DFT results

Calculations on TaPtSe3Te in Cm (+2% equibiaxial strain in (100)) with r2SCAN+D3(BJ) yield an electronic DOS in a window of about ±0.2 eV centered on the Fermi energy of 0.548 states/eV per atom, an E(ε) − E(0) of 6.969 meV atom⁻¹ and an average in-plane stress (σxx + σyy)/2 (tensile > 0) of 2.366 GPa. With B1WC, we obtain for ordered GeSe0.25Te0.75 in Pm (at 2 gigapascals) (remark: doubtful: the step to a band edge, which was taken from another method's bands, may not hold here) a calculated min. direct gap of 0.788 eV.